Computed values

monoclinic BRbSe3 [#14] | r2SCAN+rVV10 | average Bader charge of Rb 0.82 e | average Bader charge of B 0.84 e | average Bader charge of Se -0.56 e
KZnAs [P63/mmc] | r2SCAN+rVV10 | average Bader charge of K 0.76 e | average Bader charge of Zn 0.36 e | average Bader charge of As -1.13 e
monoclinic Ba2MgSr8 [#12] | DFT-r2SCAN | average Bader charge of Ba 0.60 e | average Bader charge of Sr 0.06 e | average Bader charge of Mg -1.69 e
monoclinic Ca6Ga2O [#14] | DFT-r2SCAN | average Bader charge of Ca 1.25 e | average Bader charge of Ga -2.70 e | average Bader charge of O -1.59 e
rhombohedral ClIN2Sr4 [#166] | r2SCAN+rVV10 | average Bader charge of Sr 1.43 e | average Bader charge of N -2.01 e | average Bader charge of I -0.81 e | average Bader charge of Cl -0.87 e
rhombohedral Ag4GeSb3Te8 [#166] | r2SCAN+rVV10 | average Bader charge of Ag 0.20 e | average Bader charge of Ge 0.44 e | average Bader charge of Sb 0.58 e | average Bader charge of Te -0.37 e
Sc3Pt4Ge4 [Immm] | DFT-r2SCAN | average Bader charge of Sc 1.63 e | average Bader charge of Pt -1.06 e | average Bader charge of Ge -0.16 e
SmEr3S6 [P21/m] | DFT-r2SCAN | average Bader charge of Sm 1.97 e | average Bader charge of Er 1.98 e | average Bader charge of S -1.32 e